Simulation summary

| compound | system | theory | R_N–O [Å] |
|---|---|---|---|
| gaseous NO3⁻ | singlet, anion of: the neutral radical of the nitrato ligand | ωB97X-D3(BJ) | 1.250 |